According to r2SCAN+rVV10, C$_{14}$H$_{13}$N$_{3}$O$_{3}$S (P2$_{1}$, #4) has an electron DOS effective mass of 8.3 m_e, an effective density of states for electrons at room temperature of 6e+20 cm⁻³, an energy offset of the second conduction band from the first of 0.00 eV, a hole effective mass m$_{h}$* of 12 m_e, a m*$_{DOS}$,h of 8.0 m_e and a hole effective density of states (Nv) at room temperature of 5.7e+20 cm⁻³.
According to r2SCAN, ThZr₂F₁₂ (C2/m) has an electron DOS effective mass of 3.2 m_e, an effective density of states for electrons at room temperature of 1.4e+20 cm⁻³, an energy offset of the second conduction band from the first of 0.18 eV, a hole effective mass m$_{h}$* of 18 m_e, a m*$_{DOS}$,h of 21 m_e and a hole effective density of states (Nv) at room temperature of 2.5e+21 cm⁻³.
According to r2SCAN+rVV10, C$_{16}$H$_{13}$BrO$_{4}$ (P$\bar{1}$, #2) has an electron DOS effective mass of 7.8 m_e, an effective density of states for electrons at room temperature of 5.4e+20 cm⁻³, an energy offset of the second conduction band from the first of 0.16 eV, a hole effective mass m$_{h}$* of 10 m_e, a m*$_{DOS}$,h of 7.5 m_e and a hole effective density of states (Nv) at room temperature of 5.1e+20 cm⁻³.
At the r2SCAN+U level, MoTiCrO$_{6}$ (P4$_{2}$nm, #102) shows an electron DOS effective mass of 2.0 m_e, an effective density of states for electrons at room temperature of 7.1e+19 cm⁻³, a splitting between the lowest CB and the next like-spin CB of 0.44 eV, an absolute energy difference between the majority- and minority-spin conduction band edges of 0.73 eV, a hole effective mass m$_{h}$* of 2.6 m_e and a m*$_{DOS}$,h of 4.7 m_e.
At the r2SCAN level, Al$_{2}$K$_{2}$H$_{2}$O$_{3}$ (C2/m, #12) shows an electron DOS effective mass of 1.4 m_e, an effective density of states for electrons at room temperature of 4.1e+19 cm⁻³, an energy offset of the second conduction band from the first of 0.25 eV, a hole effective mass m$_{h}$* of 1.7 m_e, a m*$_{DOS}$,h of 1.6 m_e and a hole effective density of states (Nv) at room temperature of 5.2e+19 cm⁻³.
According to r2SCAN, Zr$_{2}$Y$_{2}$O$_{7}$ (Fd$\bar{3}$m, #227) has an electron DOS effective mass of 0.78 m_e, an effective density of states for electrons at room temperature of 1.7e+19 cm⁻³, an energy offset of the second conduction band from the first of 1.73 eV, a hole effective mass m$_{h}$* of 1.5 m_e, a m*$_{DOS}$,h of 6.2 m_e and a hole effective density of states (Nv) at room temperature of 3.9e+20 cm⁻³.
At the r2SCAN+rVV10 level, Na₃AsBr₆ (P2₁/c) shows an electron DOS effective mass of 1.6 m_e, an effective density of states for electrons at room temperature of 5.1e+19 cm⁻³, an energy offset of the second conduction band from the first of 0.02 eV, a hole effective mass m$_{h}$* of 3.7 m_e, a m*$_{DOS}$,h of 8.0 m_e and a hole effective density of states (Nv) at room temperature of 5.7e+20 cm⁻³.
At the r2SCAN+rVV10 level, C$_{7}$H$_{8}$ClCuN$_{3}$O$_{2}$ (P$\bar{1}$, #2) shows an electron DOS effective mass of 15 m_e, an effective density of states for electrons at room temperature of 1.5e+21 cm⁻³, a splitting between the lowest CB and the next like-spin CB of 0.00 eV, a m*$_{DOS}$,h of 19 m_e, a hole effective density of states (Nv) at room temperature of 2e+21 cm⁻³ and a separation of the two highest valence bands in the VBM spin channel of 0.00 eV.
At the r2SCAN+rVV10 level, C$_{7}$H$_{8}$N$_{2}$O (P2$_{1}$, #4) shows an electron DOS effective mass of 3.6 m_e, an effective density of states for electrons at room temperature of 1.7e+20 cm⁻³, an energy offset of the second conduction band from the first of 0.12 eV, a hole effective mass m$_{h}$* of 3.6 m_e, a m*$_{DOS}$,h of 5.6 m_e and a hole effective density of states (Nv) at room temperature of 3.3e+20 cm⁻³.
At the r2SCAN level, Nd2B8O15 (P2/c) shows an electron DOS effective mass of 2.7 m_e, an effective density of states for electrons at room temperature of 1.1e+20 cm⁻³, an energy offset of the second conduction band from the first of 0.03 eV, a hole effective mass m$_{h}$* of 4.4 m_e, a m*$_{DOS}$,h of 7.0 m_e and a hole effective density of states (Nv) at room temperature of 4.6e+20 cm⁻³.
At the r2SCAN level, AlCdCe$_{3}$S$_{7}$ (P6$_{3}$, #173) shows an electron DOS effective mass of 11 m_e, an effective density of states for electrons at room temperature of 9.6e+20 cm⁻³, a splitting between the lowest CB and the next like-spin CB of 0.00 eV, an absolute energy difference between the majority- and minority-spin conduction band edges of 0.60 eV, a m*$_{DOS}$,h of 20 m_e and a hole effective density of states (Nv) at room temperature of 2.3e+21 cm⁻³.
According to r2SCAN, NaBC (P-6m2) has an electron DOS effective mass of 0.63 m_e, an effective density of states for electrons at room temperature of 1.3e+19 cm⁻³, a hole effective mass m$_{h}$* of 0.38 m_e, a m*$_{DOS}$,h of 0.68 m_e and a hole effective density of states (Nv) at room temperature of 1.4e+19 cm⁻³.